Task: estimate the DD-PBE0 on HSE06 geometries result for the Hᵢ–Zn_{Al} center in aluminum nitride (charge +1, spin 1/2, about Cs symmetry, nucleus: Al with 4 N at 1.87 to 1.90 Å, 1.9 Å from the atom with the most spin, mean of 2 alike).
Answer: ²⁷Al CQ 3.41 MHz and ∫(ρ↑ − ρ↓) dV over the atom's Voronoi cell -0.002 electrons